Simulation summary

We ran HSE06 on tetragonal W5As4 (I4/m, no. 87) and found that its density of states within about 0.2 eV of the Fermi level is 0.302 states/eV per atom. We ran r²SCAN on the (10-10) rhombohedral Sc2SbSe surface (R-3m, no. 166) (t_film = 10.2 Å) and found that its density of states within about 0.2 eV of the Fermi level is 0.602 states/eV per atom. We ran HSE06 on rhombohedral Bi2AuSb (R-3m, no. 166) and found that its density of states within about 0.2 eV of the Fermi level is 0.420 states/eV per atom and its mean Fermi velocity is 13.16 10⁵ m/s. We ran HSE12s+SOC on a (100) film of Pd4Au5 (about 8 Å thick ({110} on the underlying cubic axes), with Zn for the outermost Au) and found that its density of states within about 0.2 eV of the Fermi level is 0.298 states/eV per atom. When cubic MnCrNb2 (Fm-3m, no. 225) is calculated with LDA, the density of states within about 0.2 eV of the Fermi level is 0.804 states/eV per atom and the mean Fermi velocity is 3.962 10⁵ m/s. When the (010) orthorhombic AlTa3 surface (Cmcm, no. 63) (t_film = 14.2 Å) is calculated with HSE06, the density of states within about 0.2 eV of the Fermi level is 0.557 states/eV per atom. We ran HSEsol on a (0001) surface slab of HfSi2 (hafnium disilicide) (~11 Å thick) and found that its density of states within about 0.2 eV of the Fermi level is 0.309 states/eV per atom. We ran LDA+U on a (010)-oriented surface of güggenite (Cu2MgO3) (t_film = 9.3 Å) and found that its density of states within about 0.2 eV of the Fermi level is 0.556 states/eV per atom. When the (110) tetragonal NiPtCoFe3 surface (P4mm, no. 99) (t_film = 7.5 Å) is calculated with PBEsol, the density of states within about 0.2 eV of the Fermi level is 0.957 states/eV per atom and the largest spin moment on one atom is 2.967 μB. When the (110) tetragonal Y5Te surface (P4/mmm, no. 123) (t_film = 13.4 Å) is calculated with r²SCAN, the density of states within about 0.2 eV of the Fermi level is 1.379 states/eV per atom. We ran r²SCAN on TaW4Mo4 (I4/mmm) and found that its density of states within about 0.2 eV of the Fermi level is 0.443 states/eV per atom. We ran PBEsol on trigonal Mo2VTiN4 (P3m1, no. 156) and found that its density of states within about 0.2 eV of the Fermi level is 0.511 states/eV per atom, its shear modulus (Hill average) is 232.8 GPa, its Young's modulus (Hill average) is 570.3 GPa, its elastic constant C11 is 613.4 GPa, its elastic constant C12 is 183.2 GPa and its elastic constant C13 is 189.9 GPa.